{"formula": "3C-SiC (F-43m) with Be on 3.12% of the Si sites (1.5×10²¹ cm⁻³)", "case": "periodic array of neutral dopants, at the undoped r2SCAN lattice, site symmetry 3m, no spin-orbit coupling", "xc": "LAK on r²SCAN geometries", "remark": "not checked against measurements; another form is close in energy, and other methods may prefer it; the band is ill-defined at some k-points", "depth of the Fermi level below the VBM [eV]": 0.080, "E_CBM − E_F [eV]": 2.247}